r2SCAN run on InGaZnO4 (amorphous, low density, 4.75 g/cm³), O atom (bonded to 1 In and 2 Ga; 2.74 Å from the defect) at interstitial H (charge -1; as a hydroxyl; nearest metals Zn at 2.5 Å, In at 2.6 Å, Zn at 2.6 Å, In at 3.0 Å and Zn at 3.0 Å) (remark: not checked against measurements; a learned potential made the glass; it may ionize in a larger cell; metals trap two of the electrons, and in HSE06 such forms are almost never as stable as charge +1; without the cell's charged background, about 0.2 eV higher per unit of positive charge; with the core hole its sign may differ) finished: initial-state ΔBE(O 1s) vs. the O mean in the defect-free film = -0.07 eV, initial-state oxygen 1s core-electron binding energy minus that of the same atom without the defect = -0.23 eV